DFT results

According to PBEsol on HSE06 geometries, P on Si's site next to P on Si's site in β-Si3N4 (P63/m) (charge +1, spin 1/2, about C1 symmetry, nucleus: N with 1 P at 1.69 Å and 2 Si at 1.72 to 1.76 Å, 1.69 Å from the atom with the most spin) (remark: this charge is never the stable one) has an a_iso(¹⁴N) of 45.2 MHz, a ¹⁴N anisotropic hyperfine constant b (A∥ = a + 2b) of 4.10 MHz, a ¹⁴N NQCC of -2.58 MHz and a ∫(ρ↑ − ρ↓) dV over the atom's Voronoi cell of 0.097 electrons.